Computed values

Compound, Case, Method, Remark, Result
Al3Hf/SiO2, -, r²SCAN with HSE06 band edges, a learned potential made the glass; doubtful, barrier height Φ_Bp 5.26 eV
tetragonal Pr2O2Te (103) covered by hexagonal Hf (10-11), -, r²SCAN+rVV10, this method failed a lab check: work of separation, work of separation 1.81 J/m²
substitutional B on the Si site at the type-A NiSi2/Si(111) interface, 1.95×10¹⁴ cm⁻², r2SCAN, a lone dopant may differ; an idealized interface; this method failed its lab check, relative energy when substituting for Si in the bulk-like region of Si (main interface site = 0) 0.25 eV; energy at the substitutional site in the sixth Si atomic layer relative to the main interface site 0.20 eV; energy at the substitutional site in the third Si atomic layer relative to the main interface site 0.14 eV; energy difference ΔE (substitutional site in the 2nd Si atomic plane minus main interfacial site) 0.00 eV; energy with respect to the main interfacial site when replacing Si in the first atomic layer of silicon 0.01 eV; energy on the Si site in the first atomic layer of NiSi2 relative to the main interface site 0.65 eV
cubic ZnS (110)/tetragonal CuGaSe2 (110) interface, -, r²SCAN+rVV10 with dielectric-dependent hybrid r²SCAN band edges, this method missed its lab check, conduction-band edge of ZnS above that of CuGaSe2 1.03 eV
ScNi2Ga on InP(110), -, r2SCAN, -, γ_int -0.51 J/m²
HfGe/ZnO (10-10), -, r²SCAN with HSE06 band edges, this method failed its lab check, barrier height Φ_Bn -0.26 eV; barrier height Φ_Bp 2.76 eV
cubic TiW (110) [bcc (110)] deposited on orthorhombic BaSiN2 (010), -, r²SCAN+rVV10 with HSE06 band edges, this method failed a lab check: a barrier's change between two metals on one substrate, barrier height Φ_Bn 3.69 eV; barrier height Φ_Bp 0.45 eV
Ga2Zr2O7/4H-SiC, -, r2SCAN, a learned potential made the glass, mass density of the insulator 4.960 g/cc; ε_∞ of the gate dielectric 3.834
"NaNb0.5Sb0.5O3/LaGaO3, (001) orientation, at the in-plane lattice constant of LaGaO3", -, a dielectric-dependent hybrid + spin-orbit coupling, -, valence-band edge of NaNb0.5Sb0.5O3 above that of LaGaO3 -0.367 eV; computed energy gap of NaNb0.5Sb0.5O3 4.763 eV; computed energy gap of LaGaO3 5.822 eV
rhombohedral NaErS2 (10-14) covered by monoclinic HfTe3 (001), -, r²SCAN+rVV10, -, minimum distance across the interface d_min 3.35 angstrom; interface dipole potential -0.17 eV
"AlP0.75Sb0.25/Ge, (110) orientation, at the in-plane lattice constant of Ge", -, HSE06 + spin-orbit coupling, -, valence-band edge of AlP0.75Sb0.25 above that of Ge -1.044 eV; computed energy gap of AlP0.75Sb0.25 1.540 eV; computed energy gap of Ge 0.716 eV
"ZrSi/Si (111), with Be segregated at the interface", -, r²SCAN with HSE06 band edges, this method failed its lab check, barrier height Φ_Bn 0.07 eV; barrier height Φ_Bp 1.04 eV
hexagonal ZnS (10-10) [4H polytype] covered by trigonal HfS2 (0001), -, r²SCAN+rVV10, -, work of separation 0.29 J/m²; minimum distance across the interface d_min 2.61 angstrom; interface dipole potential -0.66 eV
Ni (001)/BaF2 (111) (fluorite structure), -, r²SCAN+rVV10, this method failed a lab check: a work of adhesion's change between two substrates, work of separation 0.69 J/m²; W_ad (capped at 2γ_metal) 0.69 J/m²; wetting angle θ 140 degrees
cubic LuMg (100) covered by cubic TiC (100), -, r²SCAN+rVV10, -, work of separation 2.46 J/m²; minimum distance across the interface d_min 2.27 angstrom; contact potential V_c 1.44 eV
rhombohedral CuGaO2 (01-12) covered by hexagonal C (0001), -, r²SCAN+rVV10, -, minimum distance across the interface d_min 2.98 angstrom; interface dipole potential -0.32 eV